First-principles data

Compound	Space group	System	Theory	Remark	Result
Co3Pd2Fe3	P3m1	-	HSE03	-	calculated bandgap 0.00 eV
orthorhombic Mn5Zn	Cmmm	lattice fixed to that of Mn5Al	r2SCAN	doubtful	average DOS within approximately ±0.2 eV of the Fermi level 0.853 states/eV per atom; spin polarisation near the Fermi level 4.48 %; maximum site-projected spin moment 3.024 μB